Computed values

otherwise H-covered Si(001) with a (2×1) reconstruction, reaction Si2H6(g) → SiH3* + SiH3* (dissociative adsorption; SiH3 goes to the Si atom and SiH3 to the Sn atom) at the two atoms of one dimer (bare Si and bare Sn), 2.36 nm² surface cell by RPBE//r²SCAN+rVV10 (remark: r2SCAN+rVV10 missed its lab check on barriers; one fragment hasn't reached its own site; other bonds change too) -> activation energy for the back reaction 0.31 eV
(Mg, Ta)-codoped w-AlN with Mg on 25% and Ta on 12.5% of cation sites, film orientation (0001), +3% biaxial strain, Al30Mg12Ta6N48 simulation cell, one quasi-random structure by r²SCAN+rVV10 -> effective coordination number of aluminum 3.8, mean interatomic distance from Al to its bonded neighbors 1.917 Å, effective coordination number of tantalum 4.0, mean interatomic distance from Ta to its bonded neighbors 1.964 Å, effective coordination number of magnesium 3.9, mean interatomic distance from Mg to its bonded neighbors 2.070 Å
β-Si3N4, O_i-O_i associate, 0 charge state, on the nitrogen site with 3 silicon neighbors between 1.73 and 1.74 Å by DFT (r2SCAN) -> Q_Si (Bader, single atom at r = 3.6 Å from the defect centre) 3.07 e, Q_Si (Bader, single atom at r = 4.0 Å from the defect centre) 3.05 e, Q_N (Bader, single atom at r = 4.5 Å from the defect centre) -2.30 e
adsorbed SiH3Br on Si-terminated tetragonal MoSi2(112) by r²SCAN+rVV10//rev-vdW-DF2 (remark: the same calculation in rev-vdW-DF2 missed its lab check) -> E_ads (negative if bound) -0.41 eV, E_form (ref. SiH4(g), HBr(g), H2(g)) -1.19 eV
clean Cu(111), reaction C4H10N* + H2O → BuNH2 + OH* at a full inhibitor layer of butylamine (bound by BuNH2 → C4H10N* + ½ H2; 6.1 per nm²), 1.48 nm² supercell, gas pressure 10 Pa by transition-state theory on r²SCAN+rVV10 (remark: this method missed its lab check on layers' densities and losses; with estimated vibrations) -> Arrhenius activation energy of the gaseous product's desorption step, 250 °C 0.62 eV, log10 of the prefactor of desorption of the gaseous product in s⁻¹ at 250 °C 19.0, 250 °C desorption rate constant of the gaseous product, as log10(k/s⁻¹) 13.0
low-density non-crystalline InGaZnO4 (mass density 5.53 g/cm³), O atom (bonded to 1 In and 2 Zn at 1.96 to 2.06 Å), defect-free, melt-quenched sample 6 by DFT (r2SCAN) (remark: such values missed their lab check; a learned potential made the glass) -> ¹⁷O quadrupolar coupling constant C_Q 4.25 MHz, quadrupolar asymmetry parameter η_Q 0.05
Ca:ZrO2 in the antipolar Pbca phase, 3.12 cation% Ca, with compensating V_O on 1.56% of O sites, Zr31CaO63 SQS supercell, one configuration, matched to the polar phase's (001) plane at -1% biaxial strain, own lowest-energy orientation by DFT (r2SCAN) (remark: not checked against measurements) -> ΔE relative to the polar Pca2_1 film -14.1 meV per formula unit
InAs (F-43m), Ti substituting for In at the (111) coherent twin boundary, rotation-type twin, total supercell charge +1 by PBEsol on r²SCAN geometries (remark: not checked against measurements) -> dopant segregation energy at the site closest to the fault plane, taken from the side of the polar fault with the lower dopant energy, negative values meaning segregation is favored -0.056 eV